When neutral N_i in BaYCo4P4 (space group P4/mmm) (40-atom supercell, referenced to the pure elements) is calculated with r2SCAN meta-GGA (remark: doubtful: the cells may be in different spin or electronic states, so their differences needn't come from the stated change), the defect formation energy is -0.68 eV.
When a slab model of the (10-10) surface of PbSnS2 (roughly 8 Å in thickness, a {211} face of the cubic parent, outermost lead substituted with mercury) is calculated with DFT (PBEsol), the electron affinity (EA) is 4.49 eV.
We ran r2SCAN meta-GGA on neutral Co_Au in AuCoO2 (space group P63/mmc) (simulation box of 32 atoms) (remark: doubtful: the run may have ended in a false, metastable or unconverged electronic or spin state) and found that its largest single-site spin moment (m_max) is 2.091 Bohr magnetons.
When a (100)-oriented surface of CsAsF4 (space group C2) (19.0 Å slab) is calculated with HSEsol+SOC (remark: doubtful: it includes the strain energy of another functional's geometry), the surface formation energy is 0.07 J m-2.
When MnFe2Co2 (space group P3m1) is calculated with r2SCAN meta-GGA, the mean density of states in a window of roughly ±0.4 eV centred on E_F is 1.235 states/eV per atom, the spin polarization near the Fermi level is -35.93 % and the largest single-site spin moment (m_max) is 2.786 Bohr magnetons.
When Fe_Ni in NiBi (space group Cmcm) (1-in-12 replacement) is calculated with r2SCAN meta-GGA, the mean density of states in a window of roughly ±0.4 eV centred on E_F is 0.642 states/eV per atom, the spin polarization near the Fermi level is -9.85 %, the total magnetization of the cell is 3.124 Bohr magnetons and the largest single-site spin moment (m_max) is 2.910 Bohr magnetons.
When a (11-20)-oriented surface of SrGaSiH (space group P3m1) (8.3 Å slab) is calculated with HSE12, the calculated band gap is 1.20 eV.
We ran DFT (PBEsol) on thortveitite (Sc2Si2O7) (space group C2/m) and found that its maximum phonon frequency at Γ (simulation cell) is 1136 cm-1.